First-principles data

Task: estimate the PET-MAD, harmonic, on a structure that the potential relaxed and DFT didn't result for ThBeGa2B in I4mm (element: B).
Answer: root-mean-square displacement of B along one axis at 298 K by a learned potential 0.098 Å